crystal, case, method, lattice constant a [Å], density [g/cm³], mean distance to the nearest neighbour [Å], shortest distance from Si to its first shell of neighbours [Å], longest distance from Si to its first shell of neighbours [Å], change in volume [%], experimental value
3C-carborundum, pressurized to 6 GPa, DFT (PBE), 4.340, 3.257, 1.879, 1.879, 1.879, -2.646, "SiC (β (3C), F-43m) at ambient pressure: density 3.21 g/cm³ (293 K); SiC (β (cubic), F-43m) at ambient pressure: a = 4.36 Å"